Calculated properties

BaPd3Zn2 in P6/mmm
functional: DFT-r2SCAN
plasma frequency along the a axis: 3.5 eV
c-axis plasma frequency: 6.9 eV

Cl8Hg2PdTl2 in C2/m
functional: r²SCAN+rVV10
calculated minimum direct band gap: 1.88 eV
calculated band gap with SOC: 1.77 eV